First-principles data

Crystal	Space group	System	Method	Remark	Result
3C-SiC	F-43m	Y on Si's site, neutral, 1 unpaired electron, 1e20 defects/cm³	r²SCAN + T-matrix and Boltzmann transport	this method missed its lab check; leaves out scattering by the defect's spin or reorientation; may not be converged in the phonon mesh	κ_lat(200 K) 237 W m-1 K-1; κ_lat(400 K) 154 W m-1 K-1; κ_lat(600 K) 114 W m-1 K-1
alpha-aluminium oxide	-	Ir dopant on an Al site (IrAl), charge +3, spin 3/2, about C3 symmetry, nucleus: O with 4 Al at 1.83 to 2.03 Å, 3.48 Å from the atom with the most spin, mean of 3 alike	r²SCAN on HSE06 geometries	in a test radical the isotropic part was over 25% off the all-electron value	isotropic hyperfine interaction with the oxygen-17 nucleus -1.58 MHz; electron–nuclear dipolar coupling constant T for ¹⁷O (A∥ = A_iso + 2T) -1.24 MHz
an extra Ti atom in amorphous LaAlO3	-	Fermi level at mid-gap	PBEsol on r²SCAN geometries	not checked against measurements; a learned potential made the glass	minimum-energy charge state q 4 e
a-In-Ga-O (cation ratio In:Ga = 3:1)	-	In atom (bonded to 5 O; to 6 O without the defect; 2.56 Å from the defect) at an O vacancy (charge +2; the missing O was bonded to 3 In and 1 Ga; nearest metals In at 1.9 Å, In at 2.2 Å, Ga at 2.4 Å, In at 2.6 Å and In at 3.3 Å)	r2SCAN	such values missed their lab check, which had only other elements; a learned potential made the glass; the sign means little, as η is near 1	¹¹⁵In quadrupole coupling C_Q (eQV_zz/h) 169 MHz; EFG tensor asymmetry 0.99